PBE run on C5Si (P3m1), +0.75% biaxial strain in the (0001) plane finished: m_h* (harmonic average over directions) = 0.527 m0
mBJ run on beta-PbF2 finished: calculated minimum direct energy gap = 5.964 eV [measured: band gap 5.0 eV (cubic)]
PBEsol run on magnetite (Fe3O4), P = 6 GPa finished: magnetization M = 0.57 μB/atom [measured: Fe3O4 (magnetite, Fd-3m) at ambient pressure: saturation moment per atom 0.586 μB (0 K)]
PET-OMat-S (machine-learned potential) run on PdIn3 (Pm-3m) finished: C11 = 68.76 GPa, C12 = 52.79 GPa, C44 = -2.82 GPa